First-principles data

BeCo3O4 (space group #121) by PET-OMat-S (machine-learned potential) (remark: not the ground state) => lowest optical phonon at the zone centre (negative if imaginary) 168.4 cm⁻¹
InGaAlAs3 (space group #8) by PBE => mean distance from the As site to its first shell of neighbours 2.540 Å
ZnTe (space group P63/mmc) by PBEsol => formation energy -0.14 eV/atom [observed: ZnTe (F-43m): formation enthalpy -28.5 kcal/mol (298 K)]
Li3Co2VO6 (space group C2/m) by PBEsol => shortest distance from V to its first shell of neighbours 1.971 Å, longest distance from V to its first shell of neighbours 1.979 Å
Sn2Cd4Se3Te3 (space group #8) by PBEsol => density of states within about 0.4 eV of the Fermi level 0.176 states/eV per atom
Hf2N (dihafnium nitride) (space group #136), +3% strain along the [001] axis, no transverse cell relaxation by PBE => density of states within about 0.2 eV of the Fermi level 0.452 states/eV per atom, energy relative to the unstrained cell 16.13 meV/atom, uniaxial stress, positive in tension 10.81 GPa
B2 ScAg (space group Pm-3m) by MS2 => density of states within about 0.2 eV of the Fermi level 0.724 states/eV per atom
SnGe3SSe3 (space group #6), uniaxial [010] strain of +1.2% by GW (G₀W₀@PBE) => calculated smallest direct gap 1.175 eV
ScBiAl2O6 (space group #146) by MACE-MPA-0 (machine-learned potential) => bulk modulus 148 GPa
LiCl (lithium chloride) (space group #216) by rev-vdW-DF2 => shear modulus (Hill average) 8.23 GPa, Young's modulus (Hill average) 22.20 GPa, elastic constant C11 30.18 GPa, elastic constant C12 21.58 GPa, elastic constant C44 12.69 GPa [observed: LiCl (NaCl structure, Fm-3m): Young's modulus 47.97 GPa (polycrystal, 298 K, Voigt-Reuss-Hill average of single-crystal constants, from single-crystal elastic constants); LiCl (rock salt, Fm-3m): shear modulus 19.23 GPa (295 K, Hill average of single-crystal constants, ultrasonic pulse)]
InGaO3 (space group #8), uniaxial [010] strain of -3% by PBEsol => energy relative to the unstrained cell 7.975 meV/atom, uniaxial stress, positive in tension -7.010 GPa
W2S3Se (space group #156) by r2SCAN+D3(BJ) => formation energy -0.90 eV/atom
Hf3Ti2MoN6 (space group #6) by PBEsol => lattice constant a 5.393 Å, lattice constant b 3.098 Å, lattice constant c 7.508 Å, density 10.74 g/cm³, mean distance to the nearest neighbour 2.132 Å, β of the conventional cell 90.14 °
CsSr2AsCl2 (space group #187) by PBEsol => lowest optical phonon at the zone centre (negative if imaginary) 34.02 cm⁻¹
TiSi2O6 (space group #21), -1% biaxial strain parallel to (001) by rigid-ion Morse (force field) => volume 15.4 Å³/atom
Ge4P2BrCl, two-dimensional (2D) nanosheet, uniaxial strain ε_yy = +6%, y in-plane and ⊥ shortest lattice vector by PBEsol => transverse strain in the plane -0.642 %